First-principles data

crystal  symmetry  functional  calculated band gap in GLLB-SC [eV]
potassium aurate (KAuO2)  Pmmm, No. 47  GLLB-SC  2.54
In2SnSe4  C2/m  GLLB-SC  0.00